DFT results

When PbZnNiO4 (space group Imma) is calculated with DFT-HSE06, the computed direct gap E_g^dir is 1.51 eV and the computed band gap in the presence of spin-orbit coupling is 1.53 eV.